Simulation summary

crystal; system; method; remark; intrinsic coercive field from the path's steepest slope (forward) [MV/cm]; intrinsic coercive field from the path's steepest slope (backward) [MV/cm]
ZrO₂ in the polar orthorhombic Pca2_1 structure with La replacing 6.25% and Ti replacing 3.12% of the cations, charge-balanced by vacancies on 1.56% of the O sites; zero stress, one Zr₂₉La₂TiO₆₃ SQS supercell, coherent switching path through the t-phase; r²SCAN+rVV10; "this method missed its lab check; real films switch at far lower fields"; 8.8; 7.2
ZrO₂ in the polar orthorhombic Pca2_1 structure with Gd replacing 12.5% and Si replacing 6.25% of the cations, charge-balanced by vacancies on 3.12% of the O sites; stress-free, single Zr₂₆Gd₄Si₂O₆₂ special quasirandom structure, collective polarization reversal through the Pbcm intermediate with oxygen crossing the cation planes; r²SCAN+rVV10; "this method missed its lab check; the polar phase is strongly distorted; real films switch at far lower fields"; 17.4; 25.5
polar orthorhombic (Pca21) HfO₂ with V on 12.5% of the cation sites and N on 6.25% of the anion sites; zero stress, one Hf₂₈V₄O₆₀N₄ SQS supercell, coherent switching path through the t-phase; LDA; "the same calculation in r2SCAN+rVV10 missed its lab check; the tetragonal structure is distorted; real films switch at far lower fields"; 25.8; 23.5
polar orthorhombic (Pca21) ZrO2 with Ge on 6.25% of the cation sites; (111) film at -2% biaxial strain, one quasi-random Zr30Ge2O64 cell, uniform polarization reversal with oxygen crossing the cation planes, through Pbcm; PBEsol; "the same calculation in r2SCAN+rVV10 missed its lab check; real films switch at far lower fields"; 14.6; 15.2
polar orthorhombic (Pca21) HfO2 with La on 12.5% of the cation sites and Nb on 12.5% of the cation sites; stress-free, one quasi-random Hf24La4Nb4O64 cell, uniform polarization reversal with the polar and spacer layers swapping roles; PBEsol; "the same calculation in r2SCAN+rVV10 missed its lab check; real films switch at far lower fields"; 4.8; 8.4
polar orthorhombic HfO₂ (space group 29) with cation-site Nd at 6.25% and compensating O vacancies on 1.56% of the O sublattice; stress-free cell, one SQS of composition Hf₃₀Nd₂O₆₃, uniform +P to -P reversal, polar ↔ spacer layers; r²SCAN; "the same calculation in r2SCAN+rVV10 missed its lab check; another path to the same state is lower; real films switch at far lower fields"; 12.4; 9.7
polar orthorhombic (Pca21) Hf0.5Zr0.5O2 with Be on 3.12% of the cation sites and compensating vacancies on 1.56% of the O sites; stress-free, one quasi-random Zr16Hf15BeO63 cell, uniform polarization reversal with oxygen crossing the cation planes, through Pbcm; r²SCAN; "the same calculation in r2SCAN+rVV10 missed its lab check; real films switch at far lower fields"; 15.3; 15.3
Lu-substituted wurtzite AlN (8.33% cation-site substitution); (0001) film, -1% biaxial strain, Al₄₄Lu₄N₄₈ SQS cell, homogeneous polarization switching via the h-BN-like structure; PBEsol; "the same calculation in r2SCAN+rVV10 missed its lab check; real films switch at far lower fields"; 36.2; 36.2
polar orthorhombic HfO₂ (space group 29) with cation-site Y at 12.5% and compensating O vacancies on 3.12% of the O sublattice; stress-free cell, one SQS of composition Hf₂₈Y₄O₆₂, uniform +P to -P reversal, polar ↔ spacer layers; r²SCAN; "the same calculation in r2SCAN+rVV10 missed its lab check; real films switch at far lower fields"; 9.6; 3.6
polar orthorhombic (Pca21) ZrO₂ with Y on 6.25% of the cation sites and Nb on 6.25% of the cation sites; zero stress, one Zr₂₈Y₂Nb₂O₆₄ SQS supercell, coherent switching path through the t-phase; LDA; "the same calculation in r2SCAN+rVV10 missed its lab check; probably an upper bound; real films switch at far lower fields"; 9.0; 9.6
polar orthorhombic ZrO₂ (space group 29) with cation-site Mn at 3.12% and compensating O vacancies on 1.56% of the O sublattice; stress-free cell, one SQS of composition Zr₃₁MnO₆₃, uniform +P to -P reversal, polar ↔ spacer layers; r²SCAN+rVV10; "this method missed its lab check; real films switch at far lower fields"; 9.1; 7.4
Ga-substituted wurtzite Al₀.₆₇Sc₀.₃₃N (16.7% cation-site substitution); (0001) film, +1% biaxial strain, Al₂₄Sc₁₆Ga₈N₄₈ SQS cell, homogeneous polarization switching via the h-BN-like structure; PBEsol; "the same calculation in r2SCAN+rVV10 missed its lab check; real films switch at far lower fields"; 17.2; 17.1